Calculated properties

CaPt2In (P63/mmc) by r²SCAN-L -> density of states within about 0.2 eV of the Fermi energy 0.399 states/eV per atom
Zn<sub>6</sub>S<sub>3</sub>Se<sub>2</sub>Te (Cm) by hybrid DFT (HSE06) -> computed largest energy gap near the Fermi level 1.986 eV, computed ε(lowest unoccupied) − ε(highest occupied) 1.986 eV
Mn<sub>3</sub>NaO<sub>6</sub> (C2/m), S-for-O substitution (site 1 of 2), 1 out of 18 by revPBE0 (remark: doubtful: the result may have an error that comes from the set-up or the analysis) -> computed largest energy gap near the Fermi level 1.206 eV
InMg<sub>8</sub> (I4/mmm) by DFT (r2SCAN) -> density of states within about 0.4 eV of the Fermi energy 0.371 states/eV per atom
K<sub>2</sub>ZnF<sub>4</sub> (dipotassium tetrafluorozincate) (I4/mmm), Cl-for-F substitution (6-fold site), 1 out of 20 by r²SCAN+D3(BJ)-ATM -> substitutional energy 2.63 eV
Ta2WMo2Si3 (C2/c), neutral W-on-Ta antisite, 32-atom cell, from the pure elements by DFT-PBEsol -> energy of formation 0.68 eV
ordered BeSe<sub>0.5</sub>Te<sub>0.5</sub> (P-4m2), neutral Se-site vacancy, 32-atom supercell by DFT (r2SCAN) -> mean outward displacement of first-shell atoms from the defect site -0.045 angstrom, maximum displacement of a host atom from its unrelaxed position 0.077 angstrom
AgTlS (Pnma), (010) surface, 4.3 Å film by DFT-PBEsol -> conduction band minimum below the vacuum level 2.61 eV
La3Pt2NiZnSn2 (Amm2), (010) surface, 12.9 Å film by DFT (r2SCAN) -> nearest-neighbor distance averaged over all atoms 2.806 angstrom, z<sub>max</sub> − z<sub>min</sub> of the slab's atomic positions 11.42 angstrom, minimum nearest-neighbour distance 2.663 angstrom
Cu<sub>5</sub>NiCo (I4mm), Fe-for-Ni substitution, 1 out of 5 by DFT-PBEsol -> density of states within about 0.4 eV of the Fermi energy 0.602 states/eV per atom, spin polarization near E<sub>F</sub> -37.70 %, net spin magnetic moment per cell 12.06 μB, maximum local spin moment 2.506 μB
Pt<sub>2</sub>Mo (Immm), (1 1 0) face, thickness t = 11.3 Å by DFT-PBEsol -> surface energy γ 2.36 J m-2
Ti3Ga (Pm-3n), neutral H interstitial, 32-atom cell by vdW-DF3-opt2 -> density of states within about 0.4 eV of the Fermi energy 1.305 states/eV per atom
CaYCu2Ga4 (Amm2), (110) surface, 3.6 Å film by DFT-PBEsol -> surface energy γ 1.18 J m-2
NiAu4Cu5 (P4/mmm), (101) surface, 11.0 Å film by EAM (force field) -> surface energy γ 1.53 J m-2
BiSc<sub>2</sub>SbO<sub>8</sub> (Cmmm) by SevenNet-l3i5 (machine-learned potential) -> V/N 12.8 Å³ per atom
Ag<sub>3</sub>Pt<sub>2</sub> (P4<sub>2</sub>/m) by optB88-vdW (remark: doubtful: it includes the strain energy of another functional's geometry) -> ΔE<sub>f</sub> 0.03 eV/atom
SnSeTe (C2/m), (1 0 0) face, thickness t = 17.5 Å by rMGGAC -> computed energy band gap 0.00 eV
Mo<sub>5</sub>NbTi (Fmm2), Cr-for-Mo substitution (site 4 of 5), with 20% chromium by r²SCAN+rVV10 -> density of states within about 0.4 eV of the Fermi energy 0.810 states/eV per atom
tetragonal zircon BiVO4 (I41/amd) by DFT-PBEsol -> C<sub>44</sub> 35.39 GPa, isotropic Poisson ratio (VRH) 0.362, isotropic aggregate V<sub>P</sub> 5.226 km s⁻¹, v<sub>t</sub> (polycrystal) 2.430 km s⁻¹, Debye temperature from elastic constants 336.1 K
MoWNb (I4mm) by PET-MAD-S 1.6 (machine-learned potential) -> V/N 16.6 Å³ per atom
Hg<sub>3</sub>S<sub>2</sub>Se (Cmc2<sub>1</sub>), (0 1 0) face, thickness t = 7.3 Å by DFT (r2SCAN) -> surface energy γ 0.18 J m-2
HfSnTe4 (Cmc21), Sb substituting for Te (site 4 of 4), 1 in 24 by HSE06+D3(BJ) -> computed largest energy gap near the Fermi level 0.273 eV, computed ε(lowest unoccupied) − ε(highest occupied) 0.000 eV
Al<sub>2</sub>Ga<sub>2</sub>Yb (I4/mmm), neutral Ga-site vacancy, relative to the pure elements, supercell of 25 atoms by SevenNet-0 (machine-learned potential) -> energy of formation 0.69 eV
CsI<sub>2</sub>Br (cesium diiodobromide) (Pnma), (0 0 1) face, thickness t = 9.7 Å by hybrid DFT (HSE06) -> computed smallest direct gap 3.103 eV
SnPtGe (F-43m), (110) surface, 6.6 Å film by WC -> computed energy band gap 0.00 eV
β-zinc molybdenum oxide, Ti-for-Zn substitution, 1 out of 4 by DFT-PBEsol -> computed largest energy gap near the Fermi level 2.265 eV, computed ε(lowest unoccupied) − ε(highest occupied) 0.000 eV; vs experiment: undoped ZnMoO4 (wolframite, P2/c): band gap 3.22 eV
Zn<sub>5</sub>NbHf<sub>4</sub> (P4/mmm), neutral Zn-site vacancy (site 3 of 3), 40-atom supercell by DFT-PBEsol -> density of states within about 0.4 eV of the Fermi energy 0.649 states/eV per atom
Zn<sub>3</sub>Cd<sub>2</sub>S<sub>3</sub>Se<sub>2</sub> (Imm2) by DFT (r2SCAN) -> m<sub>h</sub>* (harmonic average over directions) 0.380 mₑ
Sc<sub>2</sub>SbTe (R-3m), (11-20) face, thickness t = 6.2 Å by DFT (LDA) (remark: doubtful: it includes the strain energy of another functional's geometry) -> surface energy γ 1.11 J m-2
HgZnPd<sub>2</sub>La (F222) by MACE-MPA-0 (machine-learned potential) -> V/N 21.3 Å³ per atom
Ba2Pd6AlB (C2/m), neutral H interstitial, 30-atom cell by optB88-vdW -> density of states within about 0.4 eV of the Fermi energy 0.394 states/eV per atom
LuB<sub>12</sub> (lutetium dodecaboride) (Fm-3m), (0 0 1) face, thickness t = 11.1 Å by DFT (LDA) (remark: doubtful: it includes the strain energy of another functional's geometry) -> surface energy γ 3.99 J m-2